Simulation summary

| compound | system | functional | remark | result |
|---|---|---|---|---|
| α-cristobalite SiO2(101) with 4.9 single silanols per nm² | O atom (in HORu; bonded to H and Ru; accepting an H bond from O) of the adsorbed product of the step O-Ru(C5H5)* + H2O + H2O → O-Ru(OH)* + CpH + H2O (earlier: RuCp2 binds at O-H and loses Cp as CpH), coverage 0.61 per nm² | r2SCAN ΔSCF on r2SCAN+rVV10 geometries | its lab check passed, but had no case like this; the product may have lower forms | core-level O 1s binding energy (from the vacuum level of the adsorbate-free surface, calibrated to one measured line) 536.98 eV; core-level O 1s binding-energy shift (relative to the substrate's own line) -0.99 eV; initial-state part of the O 1s shift (relative to the substrate's own line) -0.61 eV; final-state (screening) part of the O 1s shift (relative to the substrate's own line) -0.38 eV |
| hydroxylated α-Al2O3(0001) surface with 15.3 bridging OH groups per nm² | O atom (in a molecule with no bond to the surface; bonded to C and Si; accepting 2 H bonds from O) of intact adsorbed SiMe3(OMe), coverage 0.73 per nm² | PBEsol ΔSCF on r2SCAN+rVV10 geometries | its lab check passed, but had no case like this | core-level O 1s binding energy (from the vacuum level of the adsorbate-free surface, calibrated to one measured line) 537.08 eV; core-level O 1s binding-energy shift (relative to the substrate's own line) 2.74 eV |
| pristine am-HfO2 surface | O atom (in C2H5O; bonded to C, and to Hf of the surface; accepting an H bond from O) of reacted EtOH (split into C2H5O (on Hf) and H (on O)), coverage 0.84 per nm² | r2SCAN ΔSCF on r2SCAN+rVV10 geometries | its lab check passed, but had no case like this; one small patch, and a learned potential made the glass; other products may be lower | core-level O 1s binding energy (from the vacuum level of the adsorbate-free surface, calibrated to one measured line) 536.39 eV; core-level O 1s binding-energy shift (relative to the substrate's own line) 0.79 eV; initial-state part of the O 1s shift (relative to the substrate's own line) 0.08 eV; final-state (screening) part of the O 1s shift (relative to the substrate's own line) 0.71 eV |